Calculated properties

As measured, K2LiAlF6 (high-temperature form, P3m1) has a density of 2.996 g/cm³ (single crystal, directly measured density). Within r²SCAN, cubic K2LiAlF6 is found to have a density of 3.15 g cm⁻³, a formation energy ΔE_cp relative to the most competing phases of -34 meV/atom and an E_coh per atom of 4.71 eV per atom.
The (10-1) surface of Ag2TeSe2 [C2/m] was studied in r2SCAN+rVV10, where its work function equals 4.69 eV.
Within DFT (HSE06), Ba2MnTiO5 [Ima2] (start: HSE06) is found to have a HSE06 band gap before the G0W0 quasiparticle correction of 2.41 eV.
Hf3PSe3 [Pm-3m] was studied in r2SCAN+rVV10, where its E_form equals -1.32 eV per atom.
TlBrCl [Fmm2, No. 42] was studied in HSEsol, where its E_form equals -0.78 eV per atom.
Within r²SCAN, YGa2 [P6/mmm, No. 191] is found to have an incompressibility of 82 GPa.
Within r²SCAN, LaIr2Ge2 [P4/nmm, No. 129] is found to have an E_form of -0.87 eV per atom.
stannite Cu2CdSiTe4 [I-42m, No. 121] was studied in phonons at Γ and the response to a field (r2SCAN), where its zero-frequency dielectric constant ε(0) given to AMSET equals 12.7 and its effective polar optical phonon energy ħω_po equals 19 meV.
chalcopyrite LiGaTe2 was studied in r2SCAN+rVV10, where its density equals 4.67 g cm⁻³, its formation energy ΔE_cp relative to the most competing phases equals -20 meV/atom and its E_coh per atom equals 3.13 eV per atom.
RbCO [I4/mmm, No. 139] was studied in r²SCAN, where its static dielectric constant equals 6.3.
Within r²SCAN, Ca7SiN6 [Pbcn, No. 60] is found to have a shear elastic modulus of 59 GPa and an elastic modulus of 145 GPa.
Within r²SCAN, the (20-1) surface of Sr3Ge2N2 [P21/m] is found to have a work function of 2.86 eV.
GdScO3 [P63cm] was studied in r2SCANh (remark: the magnetic order is undecided), where its largest site-resolved magnetic moment equals 6.89 Bohr magnetons, its saturation magnetization equals 0.40 T and its energetic preference for ferromagnetism over the lowest-lying alternative ordering equals -3 meV per magnetic atom.
The (0 0 1) facet of CuAl2AsSe2 [I-4m2, No. 119] was studied in r²SCAN (remark: may be polar), where its specific surface energy equals 1.25 J/m2.
Within r²SCAN, RbY(SeO3)2 [Pnma, No. 62] is found to have a shear elastic modulus of 17 GPa and an elastic modulus of 42 GPa.
Within r²SCAN, the (1 0 0) facet of SrNb8O14 [Pbam, No. 55] is found to have a specific surface energy of 1.41 J/m2.
Within OFR2, FeCoNi3 [Cmcm] is found to have a cell volume per atom of 10.6 Å3/atom.
Within G0W0@r2SCAN, CaGa2I6 [R3, No. 146] (start: r²SCAN) is found to have a minimum direct G0W0 band gap (r2SCAN starting point) of 4.31 eV and a difference between the direct and fundamental band gaps (G0W0 from r2SCAN) of 0.14 eV.
Within r²SCAN, the (1 1 0) facet of eta-carbide-type Zr3Zn3O is found to have a specific surface energy of 1.68 J/m2.
CaZnSe2 [Pmn2_1, No. 31] was studied in r2SCAN+rVV10, where its calculated band-gap energy equals 2.02 eV.
Within r²SCAN, SrNi3Ga2 [P6/mmm] is found to have a cell volume per atom of 15.6 Å3/atom.
Ta7Mo5 [P4/mmm, No. 123] was studied in r²SCAN, where its magnetic moment per atom equals 0.00 μB/atom.
Within r²SCAN, Li2Th2Zn15 [R-3m, No. 166] is found to have a cell volume per atom of 16.0 Å3/atom.
Within r²SCAN, the (1 0 0) facet of MgHg3Se4 [P-43m, No. 215] is found to have a specific surface energy of 0.16 J/m2.